Computed values

Formula, Symmetry, Method, Density [g cm⁻³], ΔE vs. competing phases [meV/atom], Cohesive energy [eV atom⁻¹], Density of states at the Fermi level [per eV per atom]
monoclinic LaB₂C₄, No. 15, DFT (r2SCAN), 4.10, 36, 7.01, 0.23